DFT results

NiO2 (I41/amd) by RPA@r2SCAN -> energy relative to the P-3m1 phase 267.4 meV/atom
Mg2Cu (Fm-3m) by RPA@r2SCAN -> energy relative to the P-3m1 phase -26.34 meV/atom
PtAuPb2 (Pmma) by HSE06 (remark: doubtful: it includes the strain energy of another functional's geometry) -> energy relative to the P-3m1 phase 34.92 meV/atom
V2TiSrO8 (P-3m1), started as P-3 by PET-MAD-S 1.6+D3(BJ) (machine-learned potential) -> energy relative to the P-3m1 phase 0.87 meV/atom
Ti6In2O (P-3m1), started as C2/m by MACE-MPA-0 (machine-learned potential) -> energy relative to the P-3m1 phase 0.00 meV/atom
zinc diarsenide (I4122) by HSE06 (remark: doubtful: it includes the strain energy of another functional's geometry) -> energy relative to the P-3m1 phase -298.0 meV/atom
GaCoMoC (P63mc) by r2SCAN+rVV10 -> energy relative to the P-3m1 phase -9.13 meV/atom
SbS (F-43m) by HSE06+D3(BJ) (remark: doubtful: it includes the strain energy of another functional's geometry) -> energy relative to the P-3m1 phase 683.2 meV/atom